First-principles data

Formula; Functional; Reaction energy with an F atom [eV]
molecular H₂FSi-OSiF₃; CCSD(T) at the basis limit; -0.572